Formula	Space group	Case	Theory	Remark	²⁹Si isotropic hyperfine coupling constant [MHz]	²⁹Si anisotropic HFCC A_aniso (A∥ = A_iso + 2A_aniso) [MHz]
diamond cubic elemental silicon	-	N interstitial defect complexed with Sn on a lattice site (N_i–Sn_Si), charge 0, spin 1/2, about Cs symmetry, nucleus: Si with 1 N at 1.76 Å, 3 Si at 2.32 to 2.65 Å and 1 Sn at 2.63 Å, 2.65 Å from the atom with the most spin	HSE06 hybrid DFT	sensitive to the k-mesh; the isotropic part lacks core polarization	-36.5	-2.93
alpha-quartz silicon(IV) oxide	P3_221, No. 154	N at the O position complexed with Ge at the Si position (N_O–Ge_Si), charge +1, spin 1, about C1 symmetry, nucleus: Si with 3 O at 1.58 Å and 1 N at 1.81 Å, 1.81 Å from the atom with the most spin	r2SCAN on HSE06 geometries	the isotropic part lacks core polarization	22.7	-0.24
4H-carborundum	-	C vacancy (V_C), 4H polytype, charge +1, spin 1/2, on the quasi-cubic site of C, about Cs symmetry, nucleus: Si with 3 C at 1.86 to 1.91 Å, 3.04 Å from the atom with the most spin	HSE06 hybrid DFT	the isotropic part lacks core polarization	-94.3	-13.5
beta-Si3N4	P63/m	Ti on Si's site next to interstitial H, charge 0, spin 1/2, about Cs symmetry, nucleus: Si with 4 N at 1.67 to 1.74 Å, 3.2 Å from the atom with the most spin	HSE06 hybrid DFT	the isotropic part lacks core polarization	-31.9	-1.93